## cubic Y2O3 in Ia-3, W incorporated on the Y sublattice (site 2 of 2), 1 of 16 replaced
DFT (PBEsol) results
a-axis lattice constant: 10.49 Å
average distance from the dopant site to its 6 nearest neighbors: 2.154 Å
atomic volume change ΔΩ/Ω0: -1.431 %